DFT results

When an isolated pair of neutral Te and I atoms (lowest electronic state found, relative to the separate atoms) is calculated with scalar-relativistic Hartree-Fock (remark: not checked against measurements), the E_int at R = 0.35 Å is 9931.0 eV, the E_int at R = 0.4 Å is 6982.0 eV, the E_int at R = 0.45 Å is 5041.6 eV, the E_int at R = 0.5 Å is 3733.8 eV, the E_int at R = 0.6 Å is 2107.1 eV and the E_int at R = 0.7 Å is 1261.1 eV.
We ran scalar-relativistic PBE0 on an isolated system of one neutral helium atom and one neutral tin atom (lowest electronic state found, relative to the separated-atom limit) (remark: not checked against measurements) and found that its E_int at R = 0.8 Å is 55.71 eV, its E_int at R = 0.9 Å is 35.60 eV, its E_int at R = 1 Å is 22.80 eV, its E_int at R = 1.1 Å is 14.69 eV, its E_int at R = 1.2 Å is 9.549 eV and its E_int at R = 1.3 Å is 6.270 eV.
We ran scalar-relativistic PBE0 on an isolated pair of neutral Mg and Xe atoms (lowest electronic state found, relative to the separate atoms) (remark: not checked against measurements) and found that its E_int at R = 0.2 Å is 11278.1 eV, its E_int at R = 0.25 Å is 6962.9 eV, its E_int at R = 0.3 Å is 4640.8 eV, its E_int at R = 0.35 Å is 3228.8 eV, its E_int at R = 0.4 Å is 2285.1 eV and its E_int at R = 0.45 Å is 1656.7 eV.
When an isolated system of one neutral helium atom and one neutral rhodium atom (lowest electronic state found, relative to the separated-atom limit) is calculated with scalar-relativistic ωB97M-V (remark: not checked against measurements), the E_int at R = 1.3 Å is 2.694 eV, the E_int at R = 1.4 Å is 1.420 eV, the E_int at R = 1.5 Å is 0.691 eV, the E_int at R = 1.6 Å is 0.288 eV, the E_int at R = 1.8 Å is -0.025 eV and the E_int at R = 2 Å is -0.077 eV.
When an isolated system of one neutral magnesium atom and one neutral tantalum atom (lowest electronic state found, relative to the separated-atom limit) is calculated with scalar-relativistic CCSD(T) (remark: not checked against measurements), the E_int at R = 0.6 Å is 689.3 eV, the E_int at R = 0.7 Å is 398.7 eV and the E_int at R = 0.8 Å is 247.1 eV.
When an isolated system of one neutral lutetium atom and one neutral thallium atom (lowest electronic state found, relative to the separated-atom limit) is calculated with scalar-relativistic Hartree-Fock (remark: not checked against measurements; lacks spin-orbit coupling, which matters here), the E_int at R = 1.2 Å is 135.4 eV, the E_int at R = 1.3 Å is 90.69 eV, the E_int at R = 1.4 Å is 61.69 eV, the E_int at R = 1.5 Å is 42.49 eV, the E_int at R = 1.6 Å is 29.60 eV and the E_int at R = 1.8 Å is 14.30 eV.
When an isolated pair of neutral Ar and Te atoms (lowest electronic state found, relative to the separate atoms) is calculated with scalar-relativistic MP2 (remark: not checked against measurements), the E_int at R = 2.6 Å is 0.936 eV, the E_int at R = 2.8 Å is 0.474 eV, the E_int at R = 3 Å is 0.225 eV, the E_int at R = 3.25 Å is 0.073 eV and the E_int at R = 3.5 Å is 0.010 eV.
We ran scalar-relativistic ωB97M-V on an isolated pair of neutral Xe and Ta atoms (lowest electronic state found, relative to the separate atoms) (remark: not checked against measurements; lacks spin-orbit coupling, which matters here) and found that its E_int at R = 2 Å is 7.295 eV, its E_int at R = 2.2 Å is 3.420 eV, its E_int at R = 2.4 Å is 1.610 eV, its E_int at R = 2.6 Å is 0.786 eV, its E_int at R = 2.8 Å is 0.408 eV and its E_int at R = 3 Å is 0.219 eV.
When an isolated pair of neutral Mg and Ti atoms (lowest electronic state found, relative to the separate atoms) is calculated with scalar-relativistic ωB97M-V (remark: not checked against measurements), the E_int at R = 1 Å is 68.70 eV, the E_int at R = 1.1 Å is 45.42 eV, the E_int at R = 1.2 Å is 30.36 eV, the E_int at R = 1.3 Å is 20.80 eV, the E_int at R = 1.4 Å is 14.74 eV and the E_int at R = 1.5 Å is 10.61 eV.
We ran scalar-relativistic PBE0 on an isolated pair of neutral Ca and Zn atoms (lowest electronic state found, relative to the separate atoms) (remark: not checked against measurements) and found that its E_int at R = 1.8 Å is 6.029 eV, its E_int at R = 2 Å is 3.550 eV, its E_int at R = 2.2 Å is 2.144 eV, its E_int at R = 2.4 Å is 1.356 eV, its E_int at R = 2.6 Å is 0.691 eV and its E_int at R = 2.8 Å is 0.303 eV.
When an isolated pair of neutral Zr and Pd atoms (lowest electronic state found, relative to the separate atoms) is calculated with scalar-relativistic PBE0 (remark: not checked against measurements), the E_int at R = 0.3 Å is 10872.7 eV, the E_int at R = 0.35 Å is 7433.2 eV, the E_int at R = 0.4 Å is 5218.0 eV, the E_int at R = 0.45 Å is 3669.7 eV, the E_int at R = 0.5 Å is 2663.1 eV and the E_int at R = 0.6 Å is 1513.9 eV.
We ran scalar-relativistic PBE0 on an isolated system of one neutral zinc atom and one neutral iodine atom (lowest electronic state found, relative to the separated-atom limit) (remark: not checked against measurements) and found that its E_int at R = 0.3 Å is 9595.7 eV, its E_int at R = 0.35 Å is 6458.0 eV, its E_int at R = 0.4 Å is 4550.5 eV, its E_int at R = 0.45 Å is 3217.8 eV, its E_int at R = 0.5 Å is 2298.5 eV and its E_int at R = 0.6 Å is 1266.6 eV.
When an isolated system of one neutral chromium atom and one neutral arsenic atom (lowest electronic state found, relative to the separated-atom limit) is calculated with scalar-relativistic ωB97M-V (remark: not checked against measurements), the E_int at R = 2 Å is -1.035 eV and the E_int at R = 2.2 Å is -1.689 eV.
We ran scalar-relativistic Hartree-Fock on an isolated system of one neutral lanthanum atom and one neutral thallium atom (lowest electronic state found, relative to the separated-atom limit) (remark: not checked against measurements; lacks spin-orbit coupling, which matters here) and found that its E_int at R = 2 Å is 10.17 eV, its E_int at R = 2.2 Å is 5.065 eV, its E_int at R = 2.4 Å is 2.153 eV, its E_int at R = 2.6 Å is 0.590 eV and its E_int at R = 2.8 Å is -0.141 eV.
When an isolated system of one neutral carbon atom and one neutral iodine atom (lowest electronic state found, relative to the separated-atom limit) is calculated with scalar-relativistic Hartree-Fock (remark: not checked against measurements), the E_int at R = 0.5 Å is 701.1 eV, the E_int at R = 0.6 Å is 405.6 eV, the E_int at R = 0.7 Å is 246.7 eV, the E_int at R = 0.8 Å is 157.5 eV, the E_int at R = 0.9 Å is 103.7 eV and the E_int at R = 1 Å is 68.64 eV.
When an isolated system of one neutral palladium atom and one neutral platinum atom (lowest electronic state found, relative to the separated-atom limit) is calculated with scalar-relativistic LDA (remark: not checked against measurements; lacks spin-orbit coupling, which matters here), the E_int at R = 1.1 Å is 162.3 eV, the E_int at R = 1.2 Å is 102.4 eV, the E_int at R = 1.3 Å is 63.80 eV, the E_int at R = 1.4 Å is 39.08 eV, the E_int at R = 1.5 Å is 23.14 eV and the E_int at R = 1.6 Å is 12.89 eV.
When an isolated system of one neutral iron atom and one neutral mercury atom (lowest electronic state found, relative to the separated-atom limit) is calculated with scalar-relativistic CCSD(T) (remark: not checked against measurements; less sure, as one determinant describes the pair poorly), the E_int at R = 1.1 Å is 113.9 eV, the E_int at R = 1.4 Å is 34.75 eV, the E_int at R = 1.6 Å is 15.75 eV, the E_int at R = 2 Å is 3.237 eV and the E_int at R = 2.2 Å is 1.550 eV.
When an isolated system of one neutral carbon atom and one neutral bromine atom (lowest electronic state found, relative to the separated-atom limit) is calculated with scalar-relativistic LDA (remark: not checked against measurements), the E_int at R = 0.4 Å is 870.5 eV, the E_int at R = 0.45 Å is 625.3 eV, the E_int at R = 0.5 Å is 459.7 eV, the E_int at R = 0.6 Å is 264.8 eV, the E_int at R = 0.7 Å is 162.6 eV and the E_int at R = 0.8 Å is 100.9 eV.
When an isolated system of one neutral oxygen atom and one neutral tin atom (lowest electronic state found, relative to the separated-atom limit) is calculated with scalar-relativistic MP2 (remark: not checked against measurements), the E_int at R = 0.5 Å is 820.0 eV, the E_int at R = 0.6 Å is 458.0 eV, the E_int at R = 0.7 Å is 268.0 eV, the E_int at R = 0.8 Å is 163.2 eV, the E_int at R = 0.9 Å is 102.3 eV and the E_int at R = 1 Å is 64.04 eV.
When an isolated pair of neutral Be and Fe atoms (lowest electronic state found, relative to the separate atoms) is calculated with scalar-relativistic Hartree-Fock (remark: not checked against measurements), the E_int at R = 0.1 Å is 7564.8 eV, the E_int at R = 0.125 Å is 5301.4 eV, the E_int at R = 0.15 Å is 3894.4 eV, the E_int at R = 0.2 Å is 2267.7 eV, the E_int at R = 0.25 Å is 1403.9 eV and the E_int at R = 0.3 Å is 913.6 eV.
We ran scalar-relativistic r²SCAN on an isolated system of one neutral magnesium atom and one neutral mercury atom (lowest electronic state found, relative to the separated-atom limit) (remark: not checked against measurements) and found that its E_int at R = 1.2 Å is 53.72 eV, its E_int at R = 1.3 Å is 35.95 eV, its E_int at R = 1.4 Å is 24.50 eV, its E_int at R = 1.5 Å is 16.96 eV, its E_int at R = 1.6 Å is 11.83 eV and its E_int at R = 1.8 Å is 5.787 eV.
When an isolated system of one neutral zirconium atom and one neutral platinum atom (lowest electronic state found, relative to the separated-atom limit) is calculated with scalar-relativistic LDA (remark: not checked against measurements; lacks spin-orbit coupling, which matters here), the E_int at R = 1.1 Å is 141.7 eV, the E_int at R = 1.2 Å is 85.58 eV, the E_int at R = 1.3 Å is 50.71 eV, the E_int at R = 1.4 Å is 28.77 eV, the E_int at R = 1.5 Å is 14.74 eV and the E_int at R = 1.6 Å is 5.850 eV.
We ran scalar-relativistic MP2 on an isolated system of one neutral boron atom and one neutral zirconium atom (lowest electronic state found, relative to the separated-atom limit) (remark: not checked against measurements) and found that its E_int at R = 0.4 Å is 848.2 eV, its E_int at R = 0.45 Å is 614.0 eV, its E_int at R = 0.5 Å is 455.1 eV, its E_int at R = 0.6 Å is 265.7 eV, its E_int at R = 0.7 Å is 161.8 eV and its E_int at R = 0.8 Å is 98.54 eV.
When an isolated pair of neutral Ni and Cs atoms (lowest electronic state found, relative to the separate atoms) is calculated with scalar-relativistic r²SCAN (remark: not checked against measurements), the E_int at R = 2.2 Å is -0.707 eV.